* RP-phase Ca2HfO4, (001) film under +2% biaxial strain, Pbca, axes of the ideal Ruddlesden-Popper cell with a ≤ b: PBEsol on r2SCAN+rVV10 geometries (remark: not checked against measurements) mean Born effective charge of Ca along a 2.32 e, mean Born effective charge of Ca along b 2.32 e, mean Born effective charge of Ca along c 2.50 e, mean Born effective charge of Hf along a 5.48 e, mean Born effective charge of Hf along b 5.48 e, mean Born effective charge of Hf along c 4.81 e
* pristine W(110), ordered monolayer of the carboxylic acid C7H6O2 (R-COOH → RCOO* + ½ H2, R = phenyl): rev-vdW-DF2 (remark: not checked against measurements; a small difference, which magnifies errors) reaction energy per added molecule (on going from 4.04 to 4.72 per nm², negative if favourable) -2.8 eV
* the gas-phase dissociative ionization e⁻ + Nb(OMe)2 → Nb(OMe) + OCH3⁺ (rearranged) + 2 e⁻: CCSD(T)//ωB97X-D3(BJ) (remark: not checked against measurements) thermochemical threshold energy at 0 K 12.54 eV
* post-reaction complex of the ligand exchange TiF4 + AlI3 → TiF3I + AlFI2 in the gas phase, spin singlet: PBE0-D3(BJ)//ωB97X-D3(BJ) (remark: not checked against measurements) enthalpy at 298 K relative to the separated reactants -88.1 kJ/mol
* one Rh atom on free-standing monolayer 1T-ZrS2 with one S vacancy in the upper face: HSE06+rVV10 on r2SCAN+rVV10 geometries (remark: the same calculation in r2SCAN+rVV10 missed its lab check) binding energy (at its deepest site, against the free atom, positive if bound) 5.40 eV, energy relative to the free atom (at the transition state for passing through) -3.64 eV, energy relative to an adatom on the pristine sheet (at its deepest site) -1.18 eV, energy relative to an adatom on the pristine sheet (at the transition state for passing through) 0.57 eV
* H-terminated Si(111) except at the reaction site, reaction PH3(g) → PH2* + H* (dissociative adsorption) at two neighbouring top atoms (bare Si and bare Si), 1.15 nm² surface cell: rev-vdW-DF2//r2SCAN+rVV10 (remark: not checked against measurements) adsorption energy before reaction (negative if bound) -1.14 eV, reaction energy (from the separated reactants to the product) -2.62 eV
* S-doped stepped Mo(321) (one dopant atom on the Mo site 0.7 Å below the surface): r2SCAN+rVV10 on rescaled rev-vdW-DF2 geometries (remark: the same calculation in rev-vdW-DF2 missed its lab check on pure metals) substitution energy (S taken from gaseous H2S minus H2, Mo returned to solid Mo) -1.46 eV, segregation energy (from the like site 4.0 Å deep, negative if this site is favored) -3.00 eV
* AlN (wurtzite), Sc content 41.7% of cation sites, (0001) thin film under +2% biaxial strain, one quasirandom Al28Sc20N48 supercell: GGA-PBEsol (remark: not checked against measurements) lattice constant a 3.385 Å, lattice constant c 4.705 Å
* gaseous Nb(SH)3, name: tris(sulfanyl)niobium: ωB97M-V//ωB97X-D3(BJ) (remark: not checked against measurements) anion vertical detachment energy (the anion is rearranged) 2.60 eV
* the reaction Ti(CH3)2* → Ti(CH3)* + CH3* on Si-terminated C54-TiSi2(111): RPBE//rev-vdW-DF2 (remark: this method puts whole depositions too far uphill) reaction energy (each species adsorbed separately) -0.42 eV
* a-In–Ga–Zn–O with cation ratio In:Ga:Zn = 1:3:6, O atom (of a hydroxyl; neighbours Ga at 1.99 Å (which has 4 O), Zn at 2.03 Å (4 O), Zn at 2.15 Å (4 O); H at 0.969 Å; 0.97 Å from the defect) at interstitial H (charge +1; as a hydroxyl; nearest metals Ga at 2.4 Å, Zn at 2.4 Å, Zn at 2.6 Å, Ga at 3.2 Å and Zn at 3.4 Å), 1 eV smearing, energy calibration from the experimental ZnO peak position: r2SCAN with half a core hole (remark: not checked against measurements; a learned potential made the glass) peak cross-section of the O K-edge absorption (1st of 2 peaks) 1.36 Mb, peak cross-section of the O K-edge absorption (2nd of 2 peaks) 0.66 Mb
* a-In–Ga–Zn–O with cation ratio In:Ga:Zn = 1:3:2, Zn atom (bonded to 4 O; 3.60 Å from the defect) at an O vacancy holding one H (charge +1; as H on metal; the missing O was bonded to 2 Ga and 1 Zn; nearest metals Ga at 2.0 Å, Ga at 2.0 Å, Zn at 2.9 Å, Ga at 3.2 Å and Ga at 3.3 Å): LAK on r2SCAN geometries (remark: such values missed their lab check; a learned potential made the glass) quadrupole coupling C_Q of ⁶⁷Zn -22.0 MHz